First-principles data

| crystal | space group | theory | ΔH_mix relative to LiN3 (C2/m) and NaN3 (C2/m) [meV/atom] |
|---|---|---|---|
| NaLiN6 | P2/m | PET-MAD-S 1.6 (machine-learned potential) | 15.05 |